Simulation summary

Q: What does DFT-r2SCAN give for Mg17InAl11 (Cm, no. 8)?
A: The ρ is 2.36 g/cm^3, the energy above the convex hull of competing phases is 9 meV atom⁻¹, the cohesive energy (E_coh) is 2.47 eV/atom and the DOS at the Fermi level is 0.31 per eV per atom.

Task: estimate the DFT-r2SCAN result for Y5In2O2 (Imma, no. 74).
Answer: ρ 5.50 g/cm^3, energy above the convex hull of competing phases 81 meV atom⁻¹, cohesive energy (E_coh) 5.14 eV/atom and DOS at the Fermi level 0.44 per eV per atom

Q: What does r²SCAN+rVV10 give for Cu2TiTe3 (C2/m)?
A: The ρ is 6.67 g/cm^3, the energy above the convex hull of competing phases is -30 meV atom⁻¹, the cohesive energy (E_coh) is 3.93 eV/atom and the DOS at the Fermi level is 0.05 per eV per atom.

Q: What does r²SCAN+rVV10 give for Ca3Bi2Te6 (R-3m, no. 166)?
A: The ρ is 5.88 g/cm^3, the energy above the convex hull of competing phases is 15 meV atom⁻¹ and the cohesive energy (E_coh) is 3.59 eV/atom.

Q: What does DFT (LDA) give for Ti3GaC2 MAX phase?
A: The ρ is 5.52 g/cm^3, the energy above the convex hull of competing phases is -9 meV atom⁻¹ and the DOS at the Fermi level is 0.29 per eV per atom.

Task: estimate the DFT-r2SCAN result for Ba3ThRu2O9 (C2/c).
Answer: ρ 7.22 g/cm^3, energy above the convex hull of competing phases 32 meV atom⁻¹ and cohesive energy (E_coh) 5.92 eV/atom

Task: estimate the r²SCAN+rVV10 result for AgZn2GaS4 (I-42m, no. 121).
Answer: ρ 4.48 g/cm^3, energy above the convex hull of competing phases 9 meV atom⁻¹ and cohesive energy (E_coh) 3.52 eV/atom

Q: What does DFT-r2SCAN give for stannite-type Cu2ZnSnS4?
A: The ρ is 4.60 g/cm^3, the energy above the convex hull of competing phases is 5 meV atom⁻¹ and the cohesive energy (E_coh) is 3.61 eV/atom.
When it is measured, the density is 4.54 g/cm³ (kesterite, powder, measured density, not X-ray, direct density measurement).